DFT results

r2SCAN+rVV10 predicts that InSHSe (Cmc2_1) has an energy above the convex hull of 4 meV/atom, a cohesive energy of the solid of 3.19 eV per atom and a crystal density of 4.47 g/cm³. DFT-r2SCAN gives Nb6SrTl2Cl18 (R-3) an electron occupation of the 6s subshell per thallium atom of 2.0, a band center ε_6s − E_VBM of occupied Tl states of -5.21 eV, an electron occupation of the 6p subshell per thallium atom of 0.6, an electron occupation of the 4d subshell per niobium atom of 3.8, a band center ε_4d − E_VBM of occupied Nb states of -3.18 eV and an electron occupation of the 3p subshell per chlorine atom of 5.4. DFT-r2SCAN predicts that RuScSi2 (Pnma) has an ε1 at 633 nm of 13 and an imaginary permittivity ε″ at 633 nm of 20. DFT-r2SCAN gives Nb2Hf3B6 (Cmmm) an ε1 at 633 nm of 6.6 and an imaginary permittivity ε″ at 633 nm of 15. DFT-r2SCAN gives Ni4MnY (Cmmm) an E_form of -0.32 eV per atom. r2SCAN+rVV10 predicts that UYK2Te4 (P2/m) has a minimum yttrium–tellurium bond distance d_min of 3.11 Å, a minimum uranium–tellurium bond distance d_min of 3.17 Å and a minimum potassium–tellurium bond distance d_min of 3.46 Å. DFT-r2SCAN predicts that KSbO5H4 (P-1) has a volume of 10.7 Å³/atom. DFT-r2SCAN gives Ta2CoAs (Amm2) an E_form of -0.31 eV per atom. DFT-r2SCAN predicts that Ce2Ni7-type Co7Th2 has an unsigned on-site spin magnetic moment (Th, w/ SOC) of 0.29 Bohr magnetons and a total spin moment (SOC included) of 8.22 μB per formula unit. DFT-r2SCAN predicts that GaIn4Ca5 (P4/mmm) has a shear modulus G of 23.5 GPa, a tensile modulus of 58.7 GPa, a ν of 0.25, a crystal density of 4.40 g/cm³, an inverse volume compressibility of 38.5 GPa and a universal elastic anisotropy index of 2.8. r2SCAN+rVV10 gives ZnZrBaAs3 (P2_1/m) a ⟨ε2^inter⟩ (800–2500 nm) of 16. DFT-r2SCAN predicts that Al5ZnLa6 (Cmmm) has a minimum lanthanum–zinc bond distance d_min of 3.27 Å and a minimum lanthanum–aluminum bond distance d_min of 3.28 Å.